| Formula | Symmetry | Case | Theory | Remark | Result |
|---|---|---|---|---|---|
| Nb2Pd | P4/nmm | - | hybrid DFT (HSE06) | - | D(E) averaged from about 0.2 eV below to about 0.2 eV above E$_F$ 0.641 states/eV per atom |
| LaCuAl$_4$Ge$_2$ | R$\bar{3}$m | - | WC | - | D(E) averaged from about 0.2 eV below to about 0.2 eV above E$_F$ 0.195 states/eV per atom |
| PdCo$_3$GeSi$_3$ | R3 | at 5 GPa | hybrid DFT (HSE06) | - | D(E) averaged from about 0.2 eV below to about 0.2 eV above E$_F$ 0.295 states/eV per atom |
| Re$_2$SiGe | P2$_1$ | - | AM05 | - | D(E) averaged from about 0.2 eV below to about 0.2 eV above E$_F$ 0.693 states/eV per atom |
| β′-TaRu | - | - | WC | - | D(E) averaged from about 0.2 eV below to about 0.2 eV above E$_F$ 1.010 states/eV per atom; ⟨v$_F$⟩ 4.803 10⁵ m/s |
| CoFePdNi | P2/m | - | PBEsol+SOC | - | D(E) averaged from about 0.2 eV below to about 0.2 eV above E$_F$ 0.854 states/eV per atom; highest spin moment of any atom 2.785 μ_B; maximum absolute m$_{orb}$ over all atomic sites 0.077 μ_B |
| Cd$_2$SeTe | P4/nmm | - | DFT (LDA) | - | D(E) averaged from about 0.2 eV below to about 0.2 eV above E$_F$ 0.361 states/eV per atom |
| V$_6$PdPt | Pm$\bar{3}$ | - | revTPSS | - | D(E) averaged from about 0.2 eV below to about 0.2 eV above E$_F$ 1.460 states/eV per atom |
| TiMnFePt | Pmmm | +2.4% uniaxial strain along [001], other dimensions held | MVS | doubtful | D(E) averaged from about 0.2 eV below to about 0.2 eV above E$_F$ 0.552 states/eV per atom; ⟨v$_F$⟩ 2.919 10⁵ m/s; spin polarisation near the Fermi level -76.32 %; highest spin moment of any atom 3.489 μ_B |
| MgPtNiIn | F-43m | - | PBEsol+SOC | - | D(E) averaged from about 0.2 eV below to about 0.2 eV above E$_F$ 0.517 states/eV per atom; ⟨v$_F$⟩ 6.476 10⁵ m/s |
| GeSc2Te4 | R-3m | - | rev-vdW-DF2 | - | D(E) averaged from about 0.2 eV below to about 0.2 eV above E$_F$ 1.023 states/eV per atom; structural energy difference relative to the R3m form 584.8 meV per atom |
| Zr2NiGeSi | C2/m | +2.4% biaxial strain in the (001) plane, other dimensions held | DFT-PBEsol | - | D(E) averaged from about 0.2 eV below to about 0.2 eV above E$_F$ 0.583 states/eV per atom; strain energy per atom 20.27 meV per atom; mean in-plane normal stress in the tension-positive convention 7.947 GPa |